[OFR2] KRbAsOF5 in Imm2: volume per atom = 16.0 Å³/atom
[DFT (r2SCAN)] natrochalcite-type NaH₃Co₂Mo₂O₁₀, Cu dopant on a Co site (Cu(Co)), 1 in 4: unit-cell edge length a = 9.351 angstrom, lattice parameter b = 6.342 angstrom, lattice constant c = 7.618 angstrom, average distance from the dopant site to its 6 nearest neighbors = 2.093 angstrom, relative change in volume per atom = 0.908 %
[DFT (r2SCAN)] ScCu2Si in Cmcm, (001) surface, 9.5 Å film: average nearest-neighbour interatomic distance = 2.435 angstrom, slab thickness between the outermost nuclei = 8.637 angstrom, shortest interatomic distance = 2.269 angstrom
[DFT-PBEsol] ScPo (11-20) in P6₃/mmc, 6.0 Å film: surface energy σ = 0.51 J/m2
[hybrid DFT (HSE06)] In₆RhPt₇Sc₂ in Pm: volume per atom = 17.5 Å³/atom
[DFT (r2SCAN)] Pd₇MgTe₂ in I4/mmm, neutral Te vacancy (V(Te)), 30-atom cell: average outward displacement of the defect's nearest neighbors = -0.023 angstrom, maximum atomic displacement in the host lattice = 0.221 angstrom
[hybrid DFT (HSE06)] Pb2ZrNbO6 in R3m, Ga substituting for Pb (site 1 of 2), 1 in 8: average DOS within approximately ±0.4 eV of the Fermi level = 0.259 states/eV per atom
[r2SCAN+SOC] La2ZnSi in P21/m, (010) surface, 6.2 Å film (remark: doubtful: it includes the strain energy of another functional's geometry): surface energy σ = 1.00 J/m2
[DFT (r2SCAN)] AlZnSbTe in R3m: volume per atom = 29.1 Å³/atom
[r2SCAN+rVV10] HgMnK₂Cl₆ (110) in P-1, 3.6 Å film (remark: not the ground state): EA = 3.40 eV
[BEEF-vdW] PtCoMo₆ in P4/mmm, neutral Co vacancy (V(Co)), 32-atom cell, from the pure elements (remark: doubtful: it includes the strain energy of another functional's geometry): E_form = 2.46 eV
[DFT-PBEsol] rutile PbO₂ (100), 12.5 Å film: surface energy σ = 0.83 J/m2
[r2SCAN+SOC] Ta2Ru in I4/mmm, (001) surface, 14.5 Å film: electron work function = 4.29 eV
[DFT-PBEsol] GaIn₃PSb₃ in P1, Sn dopant on a P site (Sn(P)), 1 in 4: energy of substitution = 0.89 eV
[DFT (r2SCAN)] Sc5AgSe8 in F-43m: E_f = -1.74 eV/atom
[MACE-MPA-0+D3(BJ) (machine-learned potential)] WMo₃S₈ in Imm2: E_f = -0.98 eV/atom